formula	case	method	remark	min E_seg vs. substitutional solute in bulk Mo (E_seg < 0: segregation favored) [eV]
V at the Σ11 (332)[11̄0] symmetric tilt grain boundary in bcc Mo	A = 0.93 nm² per solute	r2SCAN meta-GGA	this method missed its lab check	0.07